Within HISS, a Ge vacancy (V_Ge) near the interface of a coherent Si₀.₅Ge₀.₅ film on Si(001) (distance into Si₀.₅Ge₀.₅ from interface 1: 7.7 Å, first coordination shell of 3 Ge and 1 Si) (remark: one site in one model; shallow levels aren't counted; a nearby site is lower; a lower state of another sort isn't counted; the defect moves or rebonds away from this site) is found to have a stable defect charge at EF − EV = 0, with EV that of Si₀.₅Ge₀.₅ of 0.00 e and a q(EF = E_CBM), Si₀.₅Ge₀.₅ of -2 e.